According to HSE12s, the Ru6V5Mg (001) surface (Immm, No. 71) (slab thickness = 6.3 Å) (remark: doubtful: it includes the strain energy of another functional's geometry) has a surface energy γ of 3.14 J m⁻². At the PET-MAD-S 1.6 (machine-learned potential) level, the Heusler InNi2Zr (110) surface (slab thickness = 6.6 Å) shows a surface energy γ of 1.69 J m⁻².